DFT results

* O/ZrN(100) with 14.3 O atoms nm⁻² adsorbed on the originally clean surface, reaction O(g) → O(surface), 0.84 nm² cell: r²SCAN+rVV10 (remark: not checked against measurements; a rebuilt layer, which a real surface needn't reach; the slab may be too thin) average reaction energy from zero to this coverage -6.78 eV
* F-modified GaN(0001) surface (3 F per 4 top Ga) after exchanging 1.9 N per nm² for 3 F each, reaction N(surface) + 3/2 F2(g) → 3 F(surface) + 1/2 N2(g), 1.05 nm² cell: RPBE//r²SCAN+rVV10 (remark: not checked against measurements; the polar slab has an unscreened field) average reaction energy from zero to this coverage -8.80 eV
* initially bare Nb(110), after adsorbing 13.0 Br per nm², reaction HBr(g) → Br(surface) + 1/2 H2(g), 0.92 nm² cell: rev-vdW-DF2//r²SCAN+rVV10 (remark: r2SCAN+rVV10 missed its lab check; a rebuilt layer, which a real surface needn't reach) average reaction energy from zero to this coverage -1.72 eV
* initially clean Ag(111) after adsorption of 10.4 S atoms per nm², reaction 1/2 S2(g) → S(surface), 0.86 nm² cell: RPBE//r²SCAN+rVV10 (remark: r2SCAN+rVV10 missed its lab check; a rebuilt layer, which a real surface needn't reach) average reaction energy from zero to this coverage -0.69 eV, interval-averaged reaction energy (coverage from 7.0/nm² to the current coverage) -0.57 eV
* initially clean Rh(111) after adsorption of 24.1 O atoms per nm², reaction O(g) → O(surface), 0.75 nm² cell: r²SCAN+rVV10 (remark: this method missed its lab check; a rebuilt layer, which a real surface needn't reach; r2SCAN+rVV10's magnetism here may be an artefact) average reaction energy from zero to this coverage -4.25 eV
* Ge(100)-(2×1), with one H on each dimer atom, after replacing 6.3 H per nm² by Cl, reaction H(surface) + HCl(g) → Cl(surface) + H2(g), 1.28 nm² cell: HSE06//r²SCAN+rVV10 (remark: r2SCAN+rVV10 missed its lab check on metals) average reaction energy from zero to this coverage -0.42 eV, interval-averaged reaction energy (coverage from 4.7/nm² to the current coverage) -0.33 eV
* initially clean Ru(10-10) after adsorption of 8.7 Br atoms per nm², reaction Br(g) → Br(surface), 0.92 nm² cell: r²SCAN+rVV10 (remark: this method missed its lab check; r2SCAN+rVV10's magnetism here may be an artefact) average reaction energy from zero to this coverage -3.56 eV
* initially bare cubic TaN(100), after adsorbing 10.4 O per nm², reaction 1/2 O2(g) → O(surface), 0.77 nm² cell: RPBE//r²SCAN+rVV10 (remark: not checked against measurements; a lower structure may exist; a rebuilt layer, which a real surface needn't reach; r2SCAN+rVV10's magnetism here may be an artefact; the slab may be too thin; the starting surface has a lower form) average reaction energy from zero to this coverage -3.97 eV, interval-averaged reaction energy (coverage from 7.8/nm² to the current coverage) -4.31 eV
* initially clean Au(100) after adsorption of 17.8 H atoms per nm², reaction 1/2 H2(g) → H(surface), 1.34 nm² cell: rev-vdW-DF2//r²SCAN+rVV10 (remark: r2SCAN+rVV10 missed its lab check; a rebuilt layer, which a real surface needn't reach) average reaction energy from zero to this coverage 0.24 eV, interval-averaged reaction energy (coverage from 11.9/nm² to the current coverage) 0.42 eV
* rearranged form of fluorinated hexagonal La2O3(0001), with F, after adsorbing 5.0 HF per nm², reaction HF(g) → HF(surface, split or whole), 1.20 nm² cell: r²SCAN+rVV10 (remark: not checked against measurements; a rebuilt layer, which a real surface needn't reach) average reaction energy from zero to this coverage -1.78 eV, interval-averaged reaction energy (coverage from 3.3/nm² to the current coverage) -2.06 eV
* (111) surface of CoSi2, terminated by a Si-Co-Si trilayer and initially bare, after adsorbing 16.4 Cl per square nanometre, reaction Cl(g) → Cl(surface), 1.10 nm² cell: rev-vdW-DF2//r²SCAN+rVV10 (remark: not checked against measurements; a rebuilt layer, which a real surface needn't reach; r2SCAN+rVV10's magnetism here may be an artefact) average reaction energy from zero to this coverage -2.94 eV
* rearranged form of fluorinated α-Al2O3(1-102), with terminal F and bridging F, after replacing 0.8 O per nm² by 2 F each, reaction O(surface) + 2 HF(g) → 2 F(surface) + H2O(g), 1.22 nm² cell: HSE06//r²SCAN+rVV10 (remark: not checked against measurements; a rebuilt layer, which a real surface needn't reach) average reaction energy from zero to this coverage -1.19 eV